Computed values

compound & space group & system & method & result \\
\hline
eta2-AlCu & - & - & DFT-r2SCAN & DOS within ~0.4 eV of EF 0.184 states/eV per atom \\
MgPtZn & No. 74 & - & DFT-PBEsol & DOS within ~0.4 eV of EF 0.288 states/eV per atom \\
HfNb2CN2 & No. 164 & - & optB86b-vdW & DOS within ~0.4 eV of EF 0.362 states/eV per atom \\
C1b MnPtSb & - & neutral antimony antisite on the manganese site, supercell of 24 atoms & DFT-PBE & DOS within ~0.4 eV of EF 0.302 states/eV per atom; spin polarisation of the electronic states near the Fermi level 46.19 %; total spin magnetic moment of the cell 28.32 Bohr magnetons; maximum local spin moment 3.878 Bohr magnetons \\
PdNiSi & No. 189 & - & DFT-r2SCAN & DOS within ~0.4 eV of EF 0.262 states/eV per atom \\
TiS2 & No. 164 & - & PBE+D3(BJ) & DOS within ~0.4 eV of EF 0.216 states/eV per atom \\
CuGaGe2O6 & No. 146 & indium-for-germanium substitution (site 1 of 2), on 1 of 8 sublattice sites & r2SCAN+SOC & DOS within ~0.4 eV of EF 0.170 states/eV per atom \\
HfTiSi4 & P-1 & - & DFT (LDA) & DOS within ~0.4 eV of EF 0.282 states/eV per atom \\
HfTa2Ge6 & No. 21 & - & DFT-PBEsol & DOS within ~0.4 eV of EF 0.283 states/eV per atom \\
HfNbS4 & No. 164 & - & rev-vdW-DF2 & DOS within ~0.4 eV of EF 0.339 states/eV per atom \\
TiW & No. 221 & - & LAK & DOS within ~0.4 eV of EF 1.425 states/eV per atom \\
Ta2NbN3 & No. 190 & neutral interstitial oxygen atom, supercell of 36 atoms & DFT-r2SCAN & DOS within ~0.4 eV of EF 0.093 states/eV per atom \\